DFT results

Formula  Case  Method  Remark  Lower end of the estimated range of log10 of the TiN(100) versus Al2O3 uptake-rate ratio at 150 °C  Upper limit of the common logarithm of the ratio of the uptake rate on the (100) surface of TiN to that on Al2O3 at 150 °C
bare (100) face of TiN vs. amorphous Al2O3 with 7.2 OH per nm²  initial uptake of bis(cyclopentadienyl)dihydridomolybdenum after the inhibitor aniline (100 Pa; a layer with a one-molecule gap in each cell wherever it stays), under 10 Pa of precursor  transition-state theory on optB88-vdW//r2SCAN+rVV10 (no better than guessing on published processes)  r2SCAN+rVV10 missed its lab check on sticking probabilities; first steps on ideal surfaces, not a film's selectivity; one patch of a glass that a learned potential made; the limits are for a further step that takes 1 s or no time; the slab has a lower form; this approach missed its lab check on selectivity; uptake on TiN(100) is rough  -39.3  -30.9